Computed values

## Ru(0001), with a quarter layer of O in hcp hollows (2×2), Cl atom (bonded to Nb, and to Ru of the surface; one of 2 alike) of intact adsorbed NbCl5, coverage 0.99 per nm²
r²SCAN+rVV10 results
bond length Cl-Nb: 2.47 Å
bond length Cl-Ru (to the surface): 2.46 Å
height above the adsorbate-free surface's top heavy atom: 1.3 Å